Simulation summary

| crystal | space group | system | functional | result |
|---|---|---|---|---|
| WMo(010) surface | Cmmm, No. 65 | t_film = 13.5 Å | PBE | mean nearest-neighbor separation 2.695 angstrom; slab thickness between the outermost nuclei 11.06 angstrom; minimum interatomic distance 2.665 angstrom |
| TiVO4 | Pc, No. 7 | - | MACE-MPA-0 (machine-learned potential) | isotropic shear modulus μ (Hill approximation) 78.49 GPa; Young's modulus E in the Hill approximation 201.6 GPa |